{"formula": "otherwise H-terminated Ge(111)", "case": "reaction CH3* + H* → CH4(g) (recombinative desorption) at two neighbouring top atoms (Ge-CH3 and Sn-H), in-plane supercell area 1.25 nm²", "xc": "r²SCAN+rVV10", "TS distance between the C and H atoms that become bonded [Å]": 1.47, "R(Ge-C) in the transition-state geometry, bond broken [Å]": 2.20, "R(Sn-H) in the transition-state geometry, bond broken [Å]": 2.05, "lower bound on the magnitude of the imaginary frequency at the transition state [1/cm]": 1267}